Calculated properties

wurtzite GaN (space group P63mc), As on N's site next to Cd on Ga's site, charge 0, spin 1/2, about Cs symmetry, nucleus: Cd with 3 N at 2.12 to 2.13 Å and 1 As at 2.47 Å, part of the defect, 2.47 Å from the atom with the most spin by PBEsol on HSE06 geometries (remark: the isotropic part lacks core polarization) -> isotropic ¹¹¹Cd hyperfine coupling a 120 MHz, axial ¹¹¹Cd hyperfine coupling b (A∥ = a + 2b) -69.7 MHz